Q: What does optB88-vdW give for trigonal Hf3S5Te (space group P3m1)?
A: The ΔH_f is -1.69 eV atom⁻¹.

Q: What does PBEsol give for monoclinic Y4TeSe3F4 (space group Cm)?
A: The ΔH_f is -2.78 eV atom⁻¹.

Q: What does PBEsol give for rhombohedral NaAlS2 (space group R3m)?
A: The ΔH_f is -1.21 eV atom⁻¹.

Q: What does HSE06 give for Mo5CuAl2 (space group P-4m2) (remark: doubtful: it includes the strain energy of another functional's geometry)?
A: The ΔH_f is 0.00 eV atom⁻¹.

Task: estimate the PET-OMAD-S (machine-learned potential) result for orthorhombic TaAl5 (space group Amm2).
Answer: ΔH_f -0.10 eV atom⁻¹

Q: What does r2SCAN give for monoclinic HfZrAu4Cu2Zn4 (space group C2/m)?
A: The ΔH_f is -0.30 eV atom⁻¹.

Q: What does PET-OMAD-S (machine-learned potential) give for tetragonal NaAgS (space group P4/nmm)?
A: The ΔH_f is -0.59 eV atom⁻¹.

Q: What does PBEsol give for monoclinic Ag4Cd2Si2Se7S (space group Pm)?
A: The ΔH_f is -0.35 eV atom⁻¹.

Q: What does PET-OMat-S (machine-learned potential) give for tetragonal Ru3Zn (space group I4/mmm)?
A: The ΔH_f is 0.18 eV atom⁻¹.

Q: What does MS-PBEl give for tetragonal TaMoSi2As2 (space group P4mm)?
A: The ΔH_f is -0.36 eV atom⁻¹.

Q: What does PBEsol give for tetragonal MoNbAl2 (space group P4/mmm)?
A: The ΔH_f is -0.18 eV atom⁻¹.

Task: estimate the LDA result for tetragonal ZrCu2Ga (space group P4/mmm) (remark: doubtful: it includes the strain energy of another functional's geometry).
Answer: ΔH_f -0.19 eV atom⁻¹

Q: What does LDA give for monoclinic Au2Ga2Se3Te (space group C2) (remark: doubtful: it includes the strain energy of another functional's geometry)?
A: The ΔH_f is -0.23 eV atom⁻¹.

Task: estimate the N12 result for monoclinic NbNiPt (space group C2/c).
Answer: ΔH_f -0.49 eV atom⁻¹

Q: What does HSE06 give for Zr2TiIr2In3 (space group Amm2)?
A: The ΔH_f is -0.71 eV atom⁻¹.

Task: estimate the AM05 result for tetragonal BaAuZn2Sn (space group I4mm).
Answer: ΔH_f -0.43 eV atom⁻¹

Task: estimate the TPSS result for CaSiTeO6 (space group P312).
Answer: ΔH_f -2.20 eV atom⁻¹

Q: What does r2SCAN give for monoclinic Cu4Zn2Sn2SeS7 (space group Pm)?
A: The ΔH_f is -0.57 eV atom⁻¹.

Q: What does r2SCAN give for orthorhombic IrCuGaAl (space group Cmme)?
A: The ΔH_f is -0.56 eV atom⁻¹.

Task: estimate the PET-OMAD-S (machine-learned potential) result for hexagonal LaZrSi3 (space group P6_3/mmc).
Answer: ΔH_f -0.68 eV atom⁻¹

Q: What does SevenNet-0 (machine-learned potential) give for monoclinic LaHSe2 (space group P2_1/m)?
A: The ΔH_f is -1.29 eV atom⁻¹.

Task: estimate the SevenNet-0 (machine-learned potential) result for tetragonal Fe3Cu4Ga (space group P4/mmm).
Answer: ΔH_f 0.03 eV atom⁻¹

Task: estimate the PBEsol result for orthorhombic NbPt (space group Pmma).
Answer: ΔH_f -0.66 eV atom⁻¹

Task: estimate the r2SCAN result for tetragonal Pb5SSe3Te (space group I4mm).
Answer: ΔH_f -0.62 eV atom⁻¹

Q: What does MACE-MPA-0 (machine-learned potential) give for hexagonal Lu3Y2GaN6 (space group P-6m2)?
A: The ΔH_f is -1.42 eV atom⁻¹.

Task: estimate the PBEsol+D3(BJ) result for tetragonal Cs2Sr2PAs (space group P4mm).
Answer: ΔH_f -0.82 eV atom⁻¹

Q: What does MS2 give for trigonal Sc3TiSn2N2 (space group P3m1)?
A: The ΔH_f is -1.31 eV atom⁻¹.

Task: estimate the PBEsol result for tetragonal LaTi2InC (space group P4/mmm).
Answer: ΔH_f -0.20 eV atom⁻¹

Q: What does PBEsol give for orthorhombic PbSn3TeSe3 (space group Amm2)?
A: The ΔH_f is -0.42 eV atom⁻¹.

Task: estimate the GAM result for monoclinic Fe2P2O7 (space group C2/m).
Answer: ΔH_f -1.68 eV atom⁻¹

Experimentally, W2N (face-centred cubic, Fm-3m) has a formation enthalpy of -17.2 kcal/mol, or -0.249 eV/atom.
Q: What does LDA give for hexagonal W2N (space group P6_3/mmc)?
A: The ΔH_f is -0.50 eV atom⁻¹.

Task: estimate the MACE-MPA-0 (machine-learned potential) result for rhombohedral CsNaH2 (space group R3m).
Answer: ΔH_f -0.13 eV atom⁻¹